DFT results

An O atom (neighbours Ga at 1.84 Å (which has 4 O), Zn at 2.00 Å (4 O), Zn at 2.10 Å (5 O), Zn at 2.22 Å (5 O)) in amorphous InGaZnO4 (defect-free, quenched sample 5, 1 eV broadening, energy scale calibrated to ZnO's measured peak) was studied in r2SCAN with a full core hole (remark: not checked against measurements; a learned potential made the glass), where its O K-edge σ_abs at peak 1 of 3 equals 1.40 Mb, its peak absorption cross section at the oxygen K edge (2nd peak out of 3) equals 0.52 Mb and its σ_peak (O K-edge XAS, peak 3 of 3) equals 0.40 Mb.

An O atom (neighbours Ga at 1.91 Å (which has 4 O), Zn at 2.01 Å (4 O), In at 2.26 Å (5 O), In at 2.28 Å (5 O); 2.14 Å from the defect) at an O vacancy (charge +2; the missing O was bonded to 1 In, 1 Ga and 2 Zn; nearest metals Zn at 2.0 Å, Ga at 2.1 Å, In at 2.3 Å, Zn at 2.8 Å and Zn at 3.0 Å) in amorphous indium gallium zinc oxide with an atomic ratio of In:Ga:Zn = 5:1:6 (broadened by 1 eV, energy scale aligned to the experimental peak of ZnO) was studied in LAK with a full core hole on r2SCAN geometries (remark: not checked against measurements; a learned potential made the glass), where its O K-edge σ_abs at peak 1 of 2 equals 1.11 Mb and its peak absorption cross section at the oxygen K edge (2nd peak out of 2) equals 0.71 Mb.

Within r2SCAN with half a core hole, an O atom (neighbours Ga at 1.89 Å (which has 5 O), In at 2.11 Å (6 O), In at 2.15 Å (6 O)) in amorphous indium gallium oxide with an atomic In:Ga ratio of 3:1 (defect-free quenched configuration #1, spectral broadening 1 eV, measured ZnO peak used as the energy calibration standard) (remark: not checked against measurements; a learned potential made the glass) is found to have an O K-edge σ_abs at peak 1 of 3 of 1.07 Mb, a peak absorption cross section at the oxygen K edge (2nd peak out of 3) of 0.87 Mb and a σ_peak (O K-edge XAS, peak 3 of 3) of 0.75 Mb.

Within LAK with a full core hole on r2SCAN geometries, an O atom (neighbours In at 2.05 Å (which has 5 O), In at 2.14 Å (6 O), In at 2.20 Å (6 O)) in amorphous indium gallium zinc oxide with an atomic ratio of In:Ga:Zn = 2:1:1 (defect-free quenched configuration #1, spectral broadening 1 eV, measured ZnO peak used as the energy calibration standard) (remark: not checked against measurements; a learned potential made the glass) is found to have an O K-edge σ_abs at peak 1 of 3 of 1.16 Mb, a peak absorption cross section at the oxygen K edge (2nd peak out of 3) of 0.64 Mb and a σ_peak (O K-edge XAS, peak 3 of 3) of 0.39 Mb.

An O atom (neighbours Zn at 1.97 Å (which has 4 O), Zn at 2.00 Å (4 O), Zn at 2.05 Å (4 O), Zn at 2.16 Å (4 O); 1.97 Å from the defect) at an O vacancy (charge +2; the missing O was bonded to 2 In and 2 Zn; nearest metals Zn at 1.8 Å, Zn at 2.4 Å, In at 2.6 Å, Zn at 2.6 Å and In at 2.7 Å) in amorphous In-Zn oxide (In:Zn = 1:3) (1 eV broadening, energy scale calibrated to ZnO's measured peak) was studied in LAK with a full core hole on r2SCAN geometries (remark: not checked against measurements; a learned potential made the glass), where its O K-edge σ_abs at peak 1 of 4 equals 1.02 Mb, its peak absorption cross section at the oxygen K edge (2nd peak out of 4) equals 0.79 Mb, its σ_peak (O K-edge XAS, peak 3 of 4) equals 0.50 Mb and its absolute height of the 4th of 4 oxygen K-edge XAS peaks equals 0.46 Mb.

Within r2SCAN with a full core hole, an O atom (neighbours In at 2.08 Å (which has 6 O), In at 2.08 Å (5 O), In at 2.21 Å (6 O)) in amorphous indium gallium zinc oxide with an atomic ratio of In:Ga:Zn = 3:1:2 (defect-free melt-quenched model 3, after rearrangement to a lower-energy configuration, 1 eV broadening, energies calibrated against the measured peak of ZnO) (remark: not checked against measurements; a learned potential made the glass) is found to have an O K-edge σ_abs at peak 1 of 3 of 0.89 Mb, a peak absorption cross section at the oxygen K edge (2nd peak out of 3) of 0.75 Mb and a σ_peak (O K-edge XAS, peak 3 of 3) of 0.66 Mb.